Simulation summary

Task: estimate the rev-vdW-DF2//r²SCAN+rVV10 result for the reaction C4H11O3Si* + H2O → Si(nBu)(OH)3 + OH* at a full inhibitor layer of butyltrihydroxysilane (bound by Si(nBu)(OH)3 + OH* → SiC4H11O3* + H2O; 4.2 per nm²) on amorphous HfO<sub>2</sub> surface with an OH density of 6.7 nm⁻² (simulation cell cross-section 1.19 nm²) (remark: r2SCAN+rVV10 missed its lab check on layers' densities and losses; one patch of a glass that a learned potential made; the reference surface relaxed to a lower form).
Answer: reaction energy (from the separated reactants to the adsorbed products) -0.09 eV, reaction energy (from the separated reactants to the separated products) 1.10 eV and desorption energy of the gaseous product 1.20 eV